Calculated properties

LAK on r2SCAN geometries gives an O atom (bonded to 1 In and 2 Ga; 3.99 Å from the defect) at interstitial H (charge -1; as a hydroxyl; nearest metals Ga at 2.4 Å, Ga at 2.4 Å, In at 2.8 Å, Ga at 2.9 Å and Ga at 3.0 Å) in amorphous oxide with a metal composition of In:Ga:Zn = 1:2:1 (remark: such values missed their lab check; a learned potential made the glass; it may ionize in a larger cell; metals trap two of the electrons, and in HSE06 such forms are almost never as stable as charge +1; includes a lasting rearrangement of the glass) a NQCC C_Q for ¹⁷O of 4.82 MHz.
LAK on r2SCAN geometries predicts that an O atom (bonded to 2 Ga and 1 Zn at 1.84 to 2.05 Å) in non-crystalline Ga-Zn oxide of metal composition Ga:Zn = 2:1 (quenched structure 5, no defects) (remark: such values missed their lab check; a learned potential made the glass) has a NQCC C_Q for ¹⁷O of -4.93 MHz.
LAK on r2SCAN geometries predicts that an O atom (bonded to 2 In and 2 Zn; to 2 In and 1 Zn without the defect; 2.53 Å from the defect) at an O vacancy holding one H (charge -1; as H on metal; the missing O was bonded to 2 In and 2 Zn; nearest metals In at 1.7 Å, In at 2.0 Å, Zn at 2.3 Å, Zn at 2.9 Å and Ga at 3.6 Å) in amorphous oxide with a metal composition of In:Ga:Zn = 5:1:3 (remark: such values missed their lab check; a learned potential made the glass; it may ionize in a larger cell; metals trap two of the electrons, and in HSE06 such forms are almost never as stable as charge +1) has a NQCC C_Q for ¹⁷O of 2.41 MHz.
LAK on r2SCAN geometries gives an O atom (neighbours Ga at 1.94 Å (which has 5 O), In at 2.04 Å (6 O), In at 2.09 Å (5 O); 2.55 Å from the defect) at interstitial H (charge -1; as H on metal; nearest metals In at 1.8 Å, In at 1.9 Å, In at 2.8 Å, Ga at 3.1 Å and In at 3.5 Å) in amorphous oxide with a metal composition of In:Ga:Zn = 5:1:6 (remark: such values missed their lab check; a learned potential made the glass; usually not the lowest form at this charge; includes a lasting rearrangement of the glass) a NQCC C_Q for ¹⁷O of 4.74 MHz and an electric-field-gradient (EFG) asymmetry η of 0.57.
HSE06 on r2SCAN geometries gives an O atom (neighbours Zn at 1.91 Å (which has 2 O), Zn at 2.00 Å (4 O), Zn at 2.09 Å (4 O), In at 2.24 Å (6 O); 2.84 Å from the defect) at an O vacancy (charge 0; the missing O was bonded to 1 In and 3 Zn; nearest metals Zn at 1.3 Å, Zn at 1.5 Å, Zn at 2.1 Å, In at 2.6 Å and In at 3.4 Å) in non-crystalline In-Zn oxide of metal composition In:Zn = 1:5 (remark: such values missed their lab check; a learned potential made the glass; includes a lasting rearrangement of the glass) a NQCC C_Q for ¹⁷O of -1.29 MHz and an electric-field-gradient (EFG) asymmetry η of 0.52.
HSE06 on r2SCAN geometries predicts that an O atom (bonded to 3 Ga; 2.91 Å from the defect) at an O vacancy holding one H (charge -1; as H on metal; the missing O was bonded to 3 Ga; nearest metals Ga at 1.5 Å, Ga at 1.5 Å, Ga at 1.8 Å, Ga at 3.3 Å and Ga at 3.5 Å) in non-crystalline Ga-Zn oxide of metal composition Ga:Zn = 5:1 (remark: such values missed their lab check; a learned potential made the glass; metals trap two of the electrons) has a NQCC C_Q for ¹⁷O of 6.72 MHz.
LAK on r2SCAN geometries predicts that an O atom (bonded to 1 In and 2 Ga; 2.77 Å from the defect) at interstitial H (charge -1; as H on metal; nearest metals Ga at 1.6 Å, In at 2.0 Å, Ga at 2.7 Å, In at 2.7 Å and Ga at 3.3 Å) in amorphous In-Ga oxide (In:Ga = 1:1) (remark: such values missed their lab check; a learned potential made the glass; usually not the lowest form at this charge) has a NQCC C_Q for ¹⁷O of 4.93 MHz.
LAK on r2SCAN geometries gives an O atom (bonded to 3 Ga; 3.82 Å from the defect) at an O vacancy (charge 0; the missing O was bonded to 3 Ga; nearest metals Ga at 1.5 Å, In at 2.2 Å, Ga at 2.8 Å, Ga at 2.9 Å and Ga at 3.4 Å) in non-crystalline In-Ga oxide of metal composition In:Ga = 1:2 (remark: such values missed their lab check; a learned potential made the glass) a NQCC C_Q for ¹⁷O of 5.59 MHz.